Crystal & Space group & System & Functional & Remark & Result \\
\hline
SrAu$_{5}$Zn & - & (100)-oriented slab, ~11 Å thick & DFT (PBEsol) & - & work function 4.58 eV \\
V$_{4}$Pd (010) surface & Fmmm, no. 69 & 8.5 Å slab & r2SCAN meta-GGA & - & density of states within about 0.2 eV of the Fermi level 1.117 states/eV per atom \\
Fr2Na3Br5 & C2/m & (010) surface, 9.3 Å film & HSE06 hybrid DFT & - & calculated smallest direct gap 4.769 eV \\
Zr$_{2}$Ti$_{3}$NbN$_{6}$ & Pmm2, no. 25 & neutral Ti antisite on the Zr site (site 2 of 2), 48-atom simulation cell, with respect to the elemental phases & r2SCAN meta-GGA & - & defect formation energy -0.23 eV \\
thortveitite-type Ca$_{2}$As$_{2}$O$_{7}$ & - & O-site H (site 1 of 3), 1 in every 21 substituted & HSE06 hybrid DFT & doubtful: the cell's symmetry or starting geometry may have kept it from a lower structure & substitution energy 3.57 eV \\
Pd$_{6}$AuIn$_{8}$ & R-3, no. 148 & neutral Au antisite on the Pd site, 30-atom simulation cell, with respect to the elemental phases & HSE06 hybrid DFT & doubtful: it includes the strain energy of another functional's geometry & defect formation energy 0.81 eV \\
CdZn4S4Se & I-4m2 & (100) surface, 5.8 Å film & HISS & - & ionization energy 6.69 eV \\
Fe$_{2}$Ge & - & (110)-oriented slab, ~11 Å thick & DFT-LDA & - & net moment 1.48 μB/atom \\